| Formula | System | Functional | Remark | Result |
|---|---|---|---|---|
| clean AlN(10-10) surface | Hf atom (in C6H18HfN3; bonded to 3 N, and to 2 N of the surface) of the adsorbed product of the step Hf(NMe2)4 → Hf(NMe2)3* + NMe2*, adsorption density 1.08 nm⁻² | r2SCAN+rVV10 | the product may have lower forms | min. Hf-N bond distance 2.06 Å; Hf-N bond length (max) 2.33 Å; distance from Hf to the nearest surface N atom 2.14 Å; longest Hf–N(surf) bond length 2.20 Å; height h above the top non-H atom of the adsorbate-free slab 1.7 Å |
| hydroxylated cubic bixbyite In2O3(111) (3.4 bridging OH/nm²) | Hf atom (in C6H18HfN3; bonded to 3 N, and to 2 O of the surface) of the adsorbed product of the step O-H* + Hf(NMe2)4 → O-Hf(NMe2)3* + HNMe2, adsorption density 0.56 nm⁻² | r2SCAN+rVV10 | the product may have lower forms | min. Hf-N bond distance 2.02 Å; Hf-N bond length (max) 2.19 Å; distance from Hf to the nearest surface O atom 2.04 Å; longest Hf–O(surf) bond length 2.21 Å; height h above the top non-H atom of the adsorbate-free slab 1.7 Å |